Calculated properties

BeMg2TeSeS (Cm); DFT (PBEsol); mixing energy relative to BeMg2Te2Se and BeMg2SeS2 in the Cm structure: -16.76 meV atom⁻¹